* gaseous TiCl(NH3), name: amminechlorotitanium: G0W0@ωB97X-D3(BJ)//ωB97X-D3(BJ) (remark: not checked against measurements; a ground state's spin is unsure) negative of the energy of occupied level 7 relative to vacuum, counted from the highest, degenerate levels grouped 22.3 eV, negative of the energy of occupied level 8 relative to vacuum, counted from the highest, degenerate levels grouped 29.9 eV, negative of the energy of occupied level 9 relative to vacuum, counted from the highest, degenerate levels grouped 39.4 eV